Computed values

Formula, Case, Theory, Remark, Result
Si–N bond cleavage by HF together with H3O⁺ in the silicon nitride cluster model Si(NH2)(OH)2-NHSiH3 in aqueous solution, "with 3 extra water molecules treated explicitly, 1 mol L⁻¹ preassembled etchant, via an associative pathway", LC-ωPBE-D3(BJ)/SMD//B3LYP-D4, "this method missed its lab check; no saddle was found, so a constrained structure stands in for it", Gibbs free energy of TS3 (Si-N bond cleavage) relative to the separated reactants at 25 °C -43.9 kJ mol⁻¹
aqueous HF–HCl etching of the Si-O bond of Si(OH)2-O in the ring cluster Si(OH)2O(SiH2O)2 (model of strained SiO2), "with 3 extra water molecules treated explicitly, 1 mol L⁻¹ preassembled etchant, via an associative pathway", ωB97M-V/SMD//B3LYP-D4, "this method missed its lab check; in ωB97M-V/SMD it lies below a neighboring minimum, so is no barrier from that side", "ΔG(TS3, Si–O cleavage + H transfer) vs. separated reactants at 25 °C 40.0 kJ mol⁻¹"
aqueous Si–N bond cleavage in Si(NHSiH3)(OH)2-NHSiH3 (Si3N4 cluster model) by H2O with the assistance of NH3, "microsolvated by 3 extra waters, 1 mol/L etchant, associative route", ωB97M-V/SMD//B3LYP-D4, "this method missed its lab check; in ωB97M-V/SMD it lies below a neighboring minimum, so is no barrier from that side", Gibbs free energy of TS3 (Si-N bond cleavage) relative to the separated reactants at 25 °C 32.8 kJ mol⁻¹
Si–N bond cleavage by aqueous OH⁻ in the silicon nitride cluster model SiF3-NHSiH3, "microsolvated by 4 extra waters, 1 mol/L etchant, associative route", ωB97M-V/SMD//B3LYP-D4, "this method missed its lab check; in ωB97M-V/SMD it lies below a neighboring minimum, so is no barrier from that side", free energy of the third activated complex (H transfer) relative to the sum of the individual reactant free energies at 25 °C -25.3 kJ mol⁻¹; G(TS4) − G(separated reactants) for Si-N cleavage at 25 °C -42.9 kJ mol⁻¹
Si-Si bond scission by HF(aq) in Si(OH)3-Si(SiH3)(GeH3)2 (a molecular model of SiGe), "microsolvated by 3 extra waters, 1 mol/L etchant, associative route", ωB97M-V/SMD//B3LYP-D4, "this method missed its lab check; in ωB97M-V/SMD it lies below a neighboring minimum, so is no barrier from that side", free energy of the third activated complex (H transfer) relative to the sum of the individual reactant free energies at 25 °C 33.9 kJ mol⁻¹
reaction of H3O⁺(aq) with the low-k SiOCH model cluster Si(OH)3-CH3 that hydrolyzes the Si–C bond, "1 M etchant, +4 explicit H2O, dissociative route", ωB97M-V/SMD//B3LYP-D4, "this method missed its lab check; no saddle was found, so a constrained structure stands in for it; probably too high, as the hydronium must stay beside the bond", Gibbs free energy of the third transition state (Si–O bond formation with 2 H transfers) relative to the separated reactants at 25 °C 143.6 kJ mol⁻¹
the aqueous cleavage of the Si-O bond of SiF3-OSi(OH)3 (a cluster model of SiO2) by HF2⁻, "2 further explicit waters, etchant at 1 mol/L, associative path", PBE0-D3(BJ)/SMD//B3LYP-D4, "this method missed its lab check; in ωB97M-V/SMD it lies below a neighboring minimum, so is no barrier from that side", free energy of the third activated complex (H transfer) relative to the sum of the individual reactant free energies at 25 °C -29.5 kJ mol⁻¹
"Si–Si scission by NH2O⁻(aq) at SiH2-Si in a Si(100) cluster model (edge site, H-terminated Si10 cage)", "microsolvated by 3 extra waters, 1 mol/L etchant, associative route", ωB97M-V/C-PCM//B3LYP-D4, "this method missed its lab check; no saddle was found, so a constrained structure stands in for it; in ωB97M-V/SMD it lies below a neighboring minimum, so is no barrier from that side", free energy of the Si–O bond-forming transition state TS3 relative to the isolated reactants at 25 °C 34.2 kJ mol⁻¹
"breaking of the Si-O bond in a cluster model of SiO2, SiF3-OSiH3, on reaction with HF in the aqueous phase", "1 extra explicit H2O, 1 M etchant, associative mechanism", PBE0-D3(BJ)/SMD//B3LYP-D4, "this method missed its lab check; no saddle was found, so a constrained structure stands in for it", Gibbs free energy of TS3 (Si-O bond cleavage) relative to the separated reactants at 25 °C 38.6 kJ mol⁻¹
F⁻-induced Ge–O bond scission in the GeO2 model cluster Ge(OGeH3)2(OH)-OGeH3 in water, "microsolvated by 3 extra waters, 1 mol/L etchant, associative route", PBE0-D3(BJ)/SMD//B3LYP-D4, "this method missed its lab check; in ωB97M-V/SMD it lies below a neighboring minimum, so is no barrier from that side", Gibbs free energy of TS3 (Ge-O bond cleavage) relative to the separated reactants at 25 °C 72.3 kJ mol⁻¹